When interstitial O near the interface of amorphous HfO2 on amorphous In3GaZn2O8 (5.9 Å into the amorphous HfO2 from interface 1, bonded to 2 Hf + 1 O at charge +2, bonded to 3 Hf at charge -2) is calculated with HSE06 (remark: one site in one model; shallow levels aren't counted; includes a wider rearrangement of the stack; the defect moves or rebonds away from this site), the stable charge state at the VBM of amorphous In3GaZn2O8 is 2 e and the q at EF = E_CBM of amorphous In3GaZn2O8 is -2 e.
We ran TASK on an O vacancy near the interface of amorphous Al2O3 on amorphous In3GaZn2O8 (0.6 Å into the amorphous In3GaZn2O8 from interface 2, at a site bonded to 1 Al + 1 Ga + 1 In) (remark: one site in one model; shallow levels aren't counted; a lower structure may be missing) and found that its stable charge state at the VBM of amorphous In3GaZn2O8 is 2 e and its q at EF = E_CBM of amorphous In3GaZn2O8 is 0.00 e.